Relaxed structures from a DFT study of the aqueous cleavage of the Si-C bond of Si(OH)3-CH2SiH3 (a cluster model of SiC or SiCO) by HF2⁻; 3 further explicit waters

They can include metastable forms and fragments. Learned potentials proposed many of the starting structures.

The reactants' complex (1 C, 2 F, 15 H, 6 O and 2 Si atoms, charge -1, singlet), relaxed in B3LYP-D4 in a continuum of water:
26
pbc="F F F"
O 0.788 1.108 -1.286
Si -0.404 0.925 -0.169
O -1.289 -0.438 -0.42
O 0.337 0.829 1.31
C -1.536 2.381 -0.289
Si -2.438 2.648 -1.908
F 0.984 -2.644 2.155
F -0.466 -1.081 3.017
O 2.762 -0.655 1.468
O 2.405 -1.094 -1.259
O 0.25 -2.69 -0.388
H 1.431 0.355 -1.358
H -0.805 -1.302 -0.427
H -0.055 0.219 1.978
H -2.292 2.293 0.512
H -0.949 3.291 -0.07
H -1.482 2.839 -3.03
H -3.301 3.857 -1.835
H -3.308 1.489 -2.236
H 2.27 -1.453 1.76
H 2.054 0.023 1.428
H 1.701 -1.77 -1.149
H 2.714 -0.957 -0.332
H 0.204 -1.835 2.632
H -0.096 -3.553 -0.66
H 0.52 -2.785 0.561
